Crystal & Space group & Functional & Remark & Enthalpy of formation [eV atom⁻¹] & measured \\
\hline
PbBiSbTe4 & I-4m2 & MACE-MPA-0 (machine-learned potential) & - & -0.16 & - \\
ThNiSn & F-43m & DFT (PBEsol) & - & -0.70 & - \\
ordered Si$_{0.5}$Ge$_{2.5}$N$_4$ & Pm & DFT (PBEsol) & doubtful & -0.30 & - \\
AlYO$_3$ & R-3c & DFT (PBE) & - & -3.31 & AlYO3 (perovskite, Pnma): formation enthalpy -1813.4 kJ/mol (298 K) \\
AlH3 & Cmcm & PET-MAD-S 1.6 (machine-learned potential) & - & -0.02 & AlH3 (R-3c): formation enthalpy -11.4 kJ/mol, or -0.0295 eV/atom \\
ZnP$_4$ & P2$_1$/c & AM05 & doubtful: it includes the strain energy of another functional's geometry & -0.10 & - \\
ordered Ga$_{3.5}$Al$_{0.5}$N$_3$Sb & Pm & MACE-MPA-0 (machine-learned potential) & - & -0.19 & - \\
ordered Sn$_{0.5}$Ge$_{0.5}$Se & P4/mmm & PET-OMAD-S (machine-learned potential) & - & -0.31 & - \\
Hf$_4$NiCo$_3$ & Im-3m & DFT (PBE) & - & -0.38 & - \\
YCuSe2 & P21/c & DFT-LDA & doubtful: it includes the strain energy of another functional's geometry & -1.28 & - \\
NiRhCo2 & P3m1 & DFT (PBEsol) & - & 0.06 & - \\
Al$_3$As$_2$Sb & Cm & LAK & doubtful: it includes the strain energy of another functional's geometry & -0.42 & - \\
ordered PtGe$_{0.125}$Si$_{0.875}$ & Pm & revTPSS & doubtful: it includes the strain energy of another functional's geometry & -0.67 & - \\
In3BN4 & P3m1 & DFT (PBEsol) & - & 0.15 & - \\
GeS & Cmcm & revPBE & doubtful: it includes the strain energy of another functional's geometry & -0.20 & GeS (orthorhombic, Pnma): formation enthalpy -69 kJ/mol, or -0.358 eV/atom \\
bixbyite Y$_2$O$_3$ & - & r2SCAN meta-GGA & doubtful: it includes the strain energy of another functional's geometry & -3.88 & formation enthalpy -1905.3 kJ/mol (298 K) \\